Crystal, Space group, Case, Method, Remark, Result
orthorhombic MgY3Pd2CuAl2 (010) surface, Amm2, 18.5 Å slab, PET-MAD-S 1.6 (machine-learned potential), -, surface formation energy 1.53 J/m^2
rhombohedral Ga2ScAlO6, R3, -, rSCAN, doubtful: it includes the strain energy of another functional's geometry, alloy formation enthalpy from the R3c parent compounds GaAlO3 and GaScO3 15.34 meV per atom
SnTe2, Pa-3, "(110) surface, 10.6 Å film", r²SCAN, doubtful: it includes the strain energy of another functional's geometry, surface formation energy 0.18 J/m^2
tetragonal Pt8Sb (110) surface, I4/mmm, 11.9 Å slab, GGA-PBEsol, -, D(E) averaged from about 0.2 eV below to about 0.2 eV above E_F 1.134 states/eV per atom
trigonal InSnBi (11-20) surface, P3m1, 3.4 Å slab, HSE12s, -, work function φ 4.15 eV
monoclinic Nb5TiC6 (010) surface, C2/m, 4.7 Å slab, r²SCAN, -, mean nearest-neighbor separation 2.164 Å; film thickness t from the outermost nuclear positions 3.136 Å; min. internuclear distance 2.112 Å
hexagonal SrCu2Al3, P6/mmm, -, GGA-PBEsol, doubtful, D(E) averaged from about 0.4 eV below to about 0.4 eV above E_F 0.335 states/eV per atom
monoclinic Sc4GeCBi, P2_1/m, "neutral vacant C site, 28-atom simulation cell, with respect to the elemental phases", HSE, doubtful: it includes the strain energy of another functional's geometry, formation energy 2.24 eV